Computed values

K₃Ba₃IrO₈ (space group R3̄m), Mössbauer hyperfine parameters of 193Ir | r2SCAN | quadrupole splitting (Ir): 0.29 mm/s | field gradient Vzz (Ir): 1.90 ×10²¹ V/m² | field gradient's asymmetry (Ir): 0.00
MnTiS₄ (space group P2/m) | r2SCAN + spin-orbit coupling | magnetic anisotropy constant: 0.031 MJ/m³ | magnetic anisotropy energy: 0.022 meV per magnetic atom
SrAg2SiSe4 (space group I222) | r2SCAN+rVV10 | rms displacement along one axis at 298 K (Ag): 0.170 Å | rms displacement along one axis at 298 K (Sr): 0.135 Å | rms displacement along one axis at 298 K (Si): 0.102 Å | rms displacement along one axis at 298 K (Se): 0.118 Å
Ba₂LuBiO₆ (space group R3̄), p-type carriers | HSE06 + spin-orbit coupling | Seebeck coefficient at 300 K (doping 1e+18 per cm³): 701 μV/K | Seebeck coefficient at 300 K (doping 1e+19 per cm³): 503 μV/K | Seebeck coefficient at 300 K (doping 1e+20 per cm³): 311 μV/K | Seebeck coefficient at 300 K (doping 1e+21 per cm³): 143 μV/K
Y3Al2 (space group P42/mnm) | r2SCAN | net magnetic moment: 0.00 μB/atom
La2IrPdSi4 (space group Amm2), 193Ir Mössbauer spectrum | r2SCAN | quadrupole splitting (Ir): 0.56 mm/s | field gradient Vzz (Ir): 3.40 ×10²¹ V/m² | field gradient's asymmetry (Ir): 0.65
IrTaO4 (space group I41md) | r2SCAN + spin-orbit coupling (remark: The undoped crystal's own electrons and holes change the coefficient by 10 μV/K or more up to 10¹⁸ per cm³ at 900 K, and the second set's often at heavier doping and lower temperature too. Those values hang on the gap, and on giving electrons and holes the same relaxation time. r2SCAN usually makes a gap too narrow. HSE06 gives these bands a gap of 2.34 eV) | undoped Seebeck coefficient (600 K): -49 μV/K
Cu₂Ag₃Au₂ (space group Cmmm), Mössbauer hyperfine parameters of 197Au | r2SCAN | quadrupole splitting (Au): -1.45 mm/s | field gradient Vzz (Au): -13.6 ×10²¹ V/m² | field gradient's asymmetry (Au): 0.18
Cs4Nb3Si4O17 (space group C2/m) | r2SCAN shifted to the HSE06 gap | refractive index at 589 nm: 1.39
NbMoMn₄ (space group F4̄3m) | r2SCAN + spin-orbit coupling | orbital moments (spins along b, Mn): 0.008 μB | orbital moments (spins along c, Mn): 0.005 μB
Rb2CaSn2Se4 (space group C2/m) | r2SCAN+rVV10 shifted to the HSE06 gap | direct absorption at 589 nm: 20 per μm
LaAuSb2 (space group P4/nmm) | HSE06+D3 | elastic constant C33: 112 GPa | elastic constant C44: 45.2 GPa | elastic constant C66: 65.8 GPa